DFT results

| Crystal | Symmetry | Case | Method | Result | lab value |
|---|---|---|---|---|---|
| In₂GaAlN₄ | P3m1 | P3m1 order with 40% unlike pairs | GFN1-xTB (tight binding) | volume 14.9 Å³/atom | - |
| zinc-blende indium(III) phosphide | F4̄3m | -1% uniaxial strain along [111] | HSE | calculated smallest direct gap 1.260 eV | unstrained InP (zincblende, F-43m): band gap 1.34 eV (300 K) |
| LiAgGeO₃ | Pmm2 | +0.5% uniaxial strain along [001] | HSE06@PBE | calculated band gap 1.94 eV | - |
| La2Co3 | Cmce | +2% uniaxial strain along [100] | r²SCAN | net moment 0.64 μB/atom | - |